- monoclinic In2Rh8TiHf5 in #10, +2.4% biaxial strain in the (100) plane: HISS electronic density of states near the Fermi level (within about 0.4 eV) 0.416 states/eV per atom